First-principles data

compound; space group; case; theory; result
Mn3CoSn8; P422; -; r2SCAN meta-GGA; E_form 0.04 eV/atom
TaNbMo₃; R3m; -; r2SCAN meta-GGA; E_form -0.15 eV/atom
LaYCu2; P4/mmm; -; PET-OMat-S (machine-learned potential); E_form -0.19 eV/atom
Pb₂CdSnTe₄; R3m; +2% strain applied along the [0001] axis; SevenNet-l3i5 (machine-learned potential); "strain-induced change in total energy 1.492 meV per atom; tension-positive uniaxial stress 0.735 GPa"
HgTl₂PbBr₄; C2/m; -2.25% biaxial (010) strain at constant perpendicular cell length; GGA-PBEsol; "strain-induced change in total energy 4.831 meV per atom; average in-plane stress (tensile positive) -1.130 GPa"
Ge₂SnSi₅; Cm; -; r2SCAN meta-GGA; "ρ 3.546 g cm⁻³; mean nearest-neighbour distance 2.405 angstrom; unit-cell edge length a 9.828 angstrom; lattice constant b 3.979 angstrom; lattice parameter c 9.684 angstrom; lattice parameter β (conventional cell) 90.05 degrees"
YSc₂InN₄; P4/mmm; +2% isotropic strain within the (001) plane; r2SCAN meta-GGA; lowest zone-center optical phonon frequency (negative if imaginary) -94.29 cm⁻¹
Mg₂Cd₃SSe₄; R3m; -; r2SCAN meta-GGA; electron effective mass 0.15 m_0